## Ge2HfSnO6 (P4/mmm)
PBE results
D_calc: 6.604 g/cm3
mean nearest-neighbour distance: 2.196 Å
unit-cell edge length a: 4.088 Å
lattice parameter c: 8.100 Å
average nearest-neighbor distance at the 6-coordinate Sn site: 2.033 Å

## YIn2N3 (P-3m1)
PET-MAD-S 1.6+D3(BJ) (machine-learned potential) results
ΔHf: -0.7 eV atom⁻¹

## NiRu (P4/mmm), fixed NiFe cell
PBE results
mean nearest-neighbour distance: 2.511 Å
average nearest-neighbor distance at the 12-coordinate Ru site: 2.519 Å

## Sc4YAlN6 (C2)
PET-OMAD-S (machine-learned potential) results
softest optical mode frequency at q = 0 (negative if unstable): 135.1 cm⁻¹

## ordered Sc0.25In0.5Ga0.25N (P3m1), under biaxial strain of -1.2% in the (0001) plane
HSE06 results
calculated band-gap energy: 1.8 eV

## La5AlO9 (P3m1)
rSCAN results
remark: doubtful
directionally averaged hole effective mass (harmonic mean): 7.511 m₀

## SnSe, free-standing 2D crystal, fixed GeSe cell
HSE06 results
calculated band-gap energy: 1.3 eV

## ordered Hg0.5Zn0.5Te (P-4m2)
PET-OMat-S+D3(BJ) (machine-learned potential) results
volume per atom: 32 A^3/atom

## ZrNbCN (P4mm)
PBE results
volume per atom: 12 A^3/atom

## zinc blende GaP (F-43m), under biaxial strain of +1.2% in the (001) plane
PBEsol+D3 results
remark: doubtful
electron band mass: 0.09 m₀
measured: unstrained GaP (zincblende, F-43m): electron mass 0.35 m_e (X minimum)

## MnNiP (P-62m), under biaxial strain of +1.5% in the (0001) plane
RPBE results
magnetic moment: 0.7 μB/atom

## La2ScGaO6 (P4/mmm)
PBEsol results
calculated band-gap energy: 2.8 eV

## Zn4SSeTe2 (Pm)
MACE-MPA-0 (machine-learned potential) results
volume per atom: 26 A^3/atom

## YFe5 (P6/mmm), under biaxial strain of -2% in the (0001) plane
SevenNet-0 (machine-learned potential) results
total energy per atom referenced to zero strain: 5.873 meV per atom
average in-plane normal stress (+ tensile, − compressive): -3.337 GPa

## ordered W0.5Mo0.5 (R-3m)
PBEsol results
remark: doubtful: the k-mesh, or the interpolation on it, may be too coarse
density of states within about 0.2 eV of the Fermi energy: 0.776 states/eV per atom
average electron speed at the Fermi level: 6.762 10⁵ m/s

## 3R-MoSSe (R3m), +2% biaxial strain in the (0001) plane, other dimensions held
GLLB-SC results
electron band mass: 0.68 m₀